Calculated properties

Formula	Space group	Case	Functional	Remark	Result
Nb<sub>2</sub>O<sub>5</sub> in non-crystalline form	-	reaction Nb-O + H2 → Nb-H + H-O of one molecule with one Nb-O bond, 3 typical bonds, averaged	rev-vdW-DF2 on r2SCAN+rVV10 geometries	barely checked against measurements; a learned potential made the glass; probably about 0.2 eV too low, to judge by coupled cluster on molecules; the search is unsure in glasses with a metal; reducing the cations instead may be far more favourable; at some sites the attacked bond doesn't fully break; at some sites a higher saddle may lie on the way	transition state energy E<sub>TS</sub> (referenced to the free gas and pristine glass) 1.77 eV
hexagonal lanthanum oxide	P-3m1	substitutional Y on the La site neighboring substitutional N on the O site, charge 0, spin 1/2, on the O site with 6 La at a mean 2.73 Å, about Cs symmetry, nucleus: Y with 6 O at 2.24 to 2.73 Å and 1 N at 2.69 Å, part of the defect, 2.69 Å from the atom with the most spin	r2SCAN on HSE06 geometries	the isotropic part lacks core polarization	⁸⁹Y isotropic hyperfine coupling constant 4.95 MHz; anisotropic ⁸⁹Y hyperfine parameter b (A∥ = a + 2b) -0.47 MHz
Si (silicon)	Fd-3m	substitutional Ge on the Si site at the core of a vacancy-type Frank partial, Burgers vector 1/3⟨111⟩, line along ⟨110⟩, fault plane (111), core structure: 5/7 ring, with every atom fourfold, one defect per 15.4 Å of line	HSE06 on r2SCAN geometries	the same calculation in r2SCAN missed its lab check	dislocation binding energy for a Fermi level 0.17 eV above the valence band maximum, positive if attractive 0.15 eV; dislocation binding energy for a Fermi level 0.92 eV above the valence band maximum, positive if attractive 0.15 eV
Mg on In's site with added H near the interface of amorphous Al2O3 on amorphous In3GaZn2O8	-	2.4 Å into the amorphous In3GaZn2O8 from interface 1	HISS	one site in one model; a metastable level in HSE06; the glass itself may hold the carrier; involves a charge at which the stack's own anions bond to each other; the same calculation in HSE06 missed its lab check	thermodynamic charge-state transition energy (+2/+1) measured from the valence band top of amorphous In<sub>3</sub>GaZn<sub>2</sub>O<sub>8</sub> 2.37 eV
added Ta atom in a-SiN:H (H content 20 at.%)	-	lowest-energy site per supercell, averaged over supercells	PBEsol on r2SCAN geometries	not checked against measurements; the glass is a bond-switching model	(+/0) level relative to the valence band maximum 2.01 eV
P diffusion along the (10-13)[1-210] symmetric tilt grain boundary in hcp Ru	-	-	PBEsol	the same calculation in r2SCAN missed its lab check	migration energy of the substitutional phosphorus–ruthenium vacancy complex along [1-210] 1.93 eV; migration energy of the substitutional phosphorus–ruthenium vacancy complex along [30-3-2] 2.86 eV; activation energy for migration of the P interstitial or interstitialcy along [1-210] 2.64 eV; activation energy for migration of the P interstitial or interstitialcy along [30-3-2] 3.98 eV
SnO<sub>2</sub> (P42/mnm) doped on the O site at an atomic ratio I/(I + O) = 1.04% (5.7×10²⁰ cm⁻³)	-	periodic neutral doping, host r2SCAN lattice, single mirror plane at the site, without spin-orbit coupling	LAK on r2SCAN geometries	not checked against measurements; another form is close in energy, and other methods may prefer it	E<sub>F</sub> − E<sub>CBM</sub> 0.847 eV
HfZrO4	Cmmm	Mn on Zr's site	r²SCAN	-	Bader charge of the Mn atom in charge state +2 2.09 e; Bader charge of the Mn atom in charge state 0 2.04 e; Bader charge of the Mn atom in charge state -1 1.87 e; Bader charge of the Mn atom in charge state -2 1.57 e
the aqueous oxidation of the Si-H bond of Si-H at a corner of a ten-atom cage cut from silicon and capped with H, as on a (111) face (a cluster model of silicon) by H2O2 with HCl	-	3 further explicit waters, etchant at 1 mol/L, its parts already together, one-step oxidation	ωB97M-V/SMD//B3LYP-D4	this method missed its lab check	ΔG(separated reactants → reactant complex) at 25 °C 31.5 kJ mol⁻¹; Gibbs energy ΔG of the post-reactive complex relative to the reactants at infinite separation (25 °C) -392.9 kJ mol⁻¹
isolated Sb atom on a single MoTe<sub>2</sub> layer	-	adsorbed without reacting with the surface	r2SCAN+rVV10	this method missed its lab check	adatom adsorption energy vs. free atom, sign chosen so that positive means bound 0.40 eV
H2 adsorbed on amorphous HfO2 with 6.7 F per nm²	-	coverage 0.84 per nm², intact	RPBE-D3//r2SCAN+rVV10	not checked against measurements; one small patch, and a learned potential made the glass; the surface is metastable, as it has a lower form	binding energy to the surface (negative if bound) -0.12 eV
monoclinic zirconia	-	substitutional Pd on the Zr site, charge +1, spin 1/2, about C1 symmetry, nucleus: Zr with 7 O at 2.04 to 2.30 Å, 4.78 Å from the atom with the most spin	PBEsol on HSE06 geometries	not checked against measurements; a lower, rearranged state exists	quadrupolar coupling constant of ⁹¹Zr -27.6 MHz
θ-alumina	C2/m	interstitial H neighboring substitutional N on the O site, charge +1, spin 1/2, on the O site with 3 Al at a mean 1.79 Å, about C1 symmetry, nucleus: Al with 3 O at 1.72 to 1.85 Å and 1 N at 1.82 Å, 1.82 Å from the atom with the most spin	r2SCAN on HSE06 geometries	this charge is never the stable one; the isotropic part lacks core polarization	isotropic component of the aluminum-27 hyperfine interaction -40.1 MHz; ²⁷Al dipolar hyperfine coupling b (A<sub>∥</sub> = a<sub>iso</sub> + 2b) -0.78 MHz
tetragonal ZrO<sub>2</sub>:Ca,Nb (P42/nmc, 6.25% Ca and 12.5% Nb relative to all cations)	-	stress-free, Zr<sub>26</sub>Nb<sub>4</sub>Ca<sub>2</sub>O<sub>64</sub> SQS supercell, one configuration	r²SCAN	not checked against measurements; the tetragonal cell is distorted, and is tetragonal only on average; the cell is held, and may deform if free	mean optical dielectric constant 5.04
bulk Ni crystal	Fm-3m	etch reaction Ni(s) + 3 PF3(g) → Ni(PF3)3(g)	RPBE//r2SCAN+rVV10	only r2SCAN+rVV10 has a lab check's verdict	ΔE<sub>rxn</sub> per atom removed (overall reaction) -0.37 eV
α-cristobalite SiO<sub>2</sub>(101) with a single-silanol density of 4.9 nm⁻²	-	band of the bend of OH bonded to Si (mixed with the Si-O stretch of OH bonded to Si; 2 modes per cell) at the reacting site after the step O-H* + Si(nPr)Cl3 → O-SiCl3* + C3H8, cell covering 1.6 square nanometres	r2SCAN+rVV10	the product may have lower forms	portion of the band attributable to the stated motion 69 %